Calculated properties

We ran LDA on ordered AgInZrTe1.5Se1.5 (space group Pm) (remark: doubtful: it includes the strain energy of another functional's geometry) and found that its energy relative to the composition-weighted average of AgInZrTe3 and AgInZrSe3 in their P21/m forms is 34.35 meV per atom.